{"formula": "(10-10) Ga1 In2 La3 surface", "sg": "P-3m1, #164", "case": "4.7-Å-thick slab", "xc": "r²SCAN", "vacuum work function [eV]": 2.99}